First-principles data

Calculations on OsRh31Ge16 (osmium rhodium germanide) (Pm, #6) with r2SCAN yield a ΔH_f of -0.44 eV atom⁻¹.
Calculations on CsSc21B24Sb6N6 (P-62m, #189) with r2SCAN yield a ΔH_f of -1.07 eV atom⁻¹.
With r2SCAN, we obtain for Si39C41 (P1, #1) a ΔH_f of -0.25 eV atom⁻¹.
With r2SCAN, we obtain for HfTi2ZnGa6Al2 (Pmmm, #47) a ΔH_f of -0.37 eV atom⁻¹.
Calculations on ZnScGaO4 (P2/m) (no spin) with r2SCAN yield a ΔH_f of -2.59 eV atom⁻¹.
With r2SCAN, we obtain for CsSc3O5 (cesium scandium oxide) (P-6m2, #187) a ΔH_f of -3.31 eV atom⁻¹.
Calculations on SmIr3B (samarium iridium boride) (Cm, #8) with PBEsol yield a ΔH_f of -0.62 eV atom⁻¹.
Calculations on PbSm2ZrO7 (lead samarium zirconium oxide) (P2/c, #13) with r2SCAN yield a ΔH_f of -3.04 eV atom⁻¹.
With r2SCAN, we obtain for Ru2O5 (P42/mnm) a ΔH_f of -0.94 eV atom⁻¹.
Calculations on KInS2 (potassium indium sulfide) (P212121, #19) with r²SCAN+rVV10 yield a ΔH_f of -1.14 eV atom⁻¹.
With r2SCAN, we obtain for Ba9W7O27 (R-3m) a ΔH_f of -2.80 eV atom⁻¹.
Calculations on ScAlF6 (scandium aluminum fluoride) (Fm-3m, #225) with r2SCAN yield a ΔH_f of -4.07 eV atom⁻¹.
Calculations on Cs3Ga2AlTe6 (cesium gallium aluminum telluride) (I-4m2, #119) with r²SCAN+rVV10 yield a ΔH_f of -0.86 eV atom⁻¹.
Calculations on CoRh3 (P63/mmc) with r2SCAN yield a ΔH_f of 0.00 eV atom⁻¹.
With r²SCAN+rVV10, we obtain for NaInO2 (R-3m) a ΔH_f of -1.93 eV atom⁻¹.
Calculations on Pa2Sc6C7 (protactinium scandium carbide) (C2/m, #12) with r2SCAN yield a ΔH_f of -0.61 eV atom⁻¹.
With r2SCAN, we obtain for Ge3Si5B20 (P1, #1) a ΔH_f of 0.00 eV atom⁻¹.
Calculations on Al26O38(O2) (C2/m) with r2SCAN yield a ΔH_f of -3.21 eV atom⁻¹.
Calculations on TiWO5 (titanium tungsten oxide) (C2, #5) with r²SCAN+U yield a ΔH_f of -2.61 eV atom⁻¹.
Calculations on YCo3B2 (P6/mmm) (no spin) with r2SCAN yield a ΔH_f of -0.39 eV atom⁻¹.
Calculations on intermetallic LaCd11 (I41/amd, #141) with r2SCAN yield a ΔH_f of -0.18 eV atom⁻¹.
Calculations on Sm2Ta2O7Cl2 (C2/m) with r2SCAN yield a ΔH_f of -3.29 eV atom⁻¹.
Calculations on Ti18Al5Sn7N9 (titanium aluminum tin nitride) (Cm, #8) with PBEsol yield a ΔH_f of -1.14 eV atom⁻¹.
With r2SCAN, we obtain for LiAl16Te8S16 (Cm) a ΔH_f of -1.01 eV atom⁻¹.